## fcc Ir symmetric tilt Σ5 (210)/[001] GB with F solute, substituting on the most open Ir site, one solute atom per 0.83 nm²
r²SCAN results
remark: this method missed its lab check
segregation energy from a substitutional site in bulk Ir (negative if bound): -1.07 eV